intermediate of the Ge(OH)3-OGe(OH)3 + H3PO4 reaction (GeO2 cluster model, Ge–O cleavage, in water), no further explicit waters, etchant at 1 mol/L, associative path; at this point: adduct | ωB97M-V/SMD//B3LYP-D4 | Ge-O Wiberg bond order (bond to the leaving group): 0.32 | intrinsic atomic orbital charge on the central Ge: 1.76 e | intrinsic atomic orbital charge on the leaving O: -0.78 e
second transition state in the aqueous cleavage of the Ge-O bond of GeF3-OSi(OH)3 (a cluster model of a silicate of Ge) by OH⁻, 3 further explicit waters, etchant at 1 mol/L, associative path; at this point: 2 H transfers | ωB97M-V/SMD//B3LYP-D4 | Ge-O Wiberg bond order (bond to the leaving group): 0.74 | intrinsic atomic orbital charge on the central Ge: 1.88 e | intrinsic atomic orbital charge on the leaving O: -0.99 e
third transition state in the aqueous cleavage of the Ge-O bond of Ge(GeH3)(OH)2-OGeH3 (a cluster model of germanium's native oxide) by HF, 3 further explicit waters, etchant at 1 mol/L, associative path; at this point: H transfer | ωB97M-V/SMD//B3LYP-D4 | Ge-O Wiberg bond order (bond to the leaving group): 0.60 | intrinsic atomic orbital charge on the central Ge: 1.36 e | intrinsic atomic orbital charge on the leaving O: -0.81 e
the first transition state in the aqueous cleavage of the Ge-O bond of Ge(OH)3-OGe(OH)3 (a cluster model of GeO2) by F⁻, no further explicit waters, etchant at 1 mol/L, associative path; at this point: Ge-F forms | ωB97M-V/SMD//B3LYP-D4 | Ge-O Wiberg bond order (bond to the leaving group): 0.72 | intrinsic atomic orbital charge on the central Ge: 1.76 e | intrinsic atomic orbital charge on the leaving O: -0.95 e | Ge-F Wiberg bond order (forming bond): 0.14
second transition state in the aqueous cleavage of the Ge-O bond of Ge(OH)3-OSiH3 (a cluster model of SiGe's oxide) by HF2⁻, 2 further explicit waters, etchant at 1 mol/L, associative path; at this point: Ge-O breaks and H transfer | ωB97M-V/SMD//B3LYP-D4 | Ge-O Wiberg bond order (bond to the leaving group): 0.19 | intrinsic atomic orbital charge on the central Ge: 1.80 e | intrinsic atomic orbital charge on the leaving O: -0.90 e
TS2 of the aqueous Ge(SiH3)3-OH + HF + H3O⁺ reaction (Ge–O cleavage, cluster model of SiGe), 3 further explicit waters, etchant at 1 mol/L, its parts already together, associative path; at this point: H transfer | ωB97M-V/SMD//B3LYP-D4 | Ge-O Wiberg bond order (bond to the leaving group): 0.17 | intrinsic atomic orbital charge on the central Ge: 0.32 e | intrinsic atomic orbital charge on the leaving O: -0.75 e